amorphous InGaZnO4 of low density (5.53 g/cm³), O atom (bonded to 1 Ga and 2 Zn at 1.81 to 1.94 Å), defect-free, quenched sample 8 by r²SCAN (remark: such values missed their lab check; a learned potential made the glass) => ¹⁷O QCC (C_Q) 4.36 MHz, quadrupole asymmetry parameter η 0.78